PtCu4 intermetallic in Immm, neutral platinum vacancy, 35-atom cell, Cu-rich | r2SCAN (remark: doubtful: it includes the strain energy of another functional's geometry) | formation energy: 1.0 eV
LuPd3 intermetallic in Pm-3m, neutral palladium vacancy, 32-atom cell, Lu-rich | PBEsol | formation energy: 0.7 eV
WMo3S4Se4 in P3m1, neutral molybdenum vacancy (site 1 of 3), 36-atom cell, from the pure elements | PBE+D3(BJ) | formation energy: 5.8 eV
sodium silver sulfide Na3AgS2 in Ibam, neutral silver antisite on the sodium site (site 1 of 2), 24-atom cell, from the pure elements | PBE+D3(BJ) (remark: doubtful: it includes the strain energy of another functional's geometry) | formation energy: 2.0 eV
ScSb3Te6 in Cm, neutral tellurium vacancy (site 4 of 6), 30-atom cell, from the pure elements | LAK (remark: doubtful: it includes the strain energy of another functional's geometry) | formation energy: 0.6 eV
α-Si3N4 in P31c, neutral Si interstitial, 28-atom cell, N-rich | AM05 (remark: doubtful: it includes the strain energy of another functional's geometry) | formation energy: 8.1 eV
potassium platinum fluoride K2PtF6 in P-3, neutral potassium vacancy, 27-atom cell, from the pure elements | PBEsol | formation energy: 5.3 eV
Rb2BrI in P4/mmm, neutral interstitial hydrogen, 32-atom cell, from the pure elements | PBEsol | formation energy: 2.1 eV